DFT results

solid Fe(C20H28) (C20H28 has SMILES CC(C)(C)C([c-]1cccc1)C([c-]1cccc1)C(C)(C)C), molecular crystal, space group C2, 3 formula units per primitive cell, an ordered model of a disordered crystal by rev-vdW-DF2 -> average Fe–C bond length 2.021 angstrom, closest approach of carbon and hydrogen atoms in different molecules 2.51 angstrom, closest intermolecular H···H contact 2.19 angstrom, closest intermolecular C···C contact 3.44 angstrom, closest approach of iron and carbon atoms in different molecules 4.19 angstrom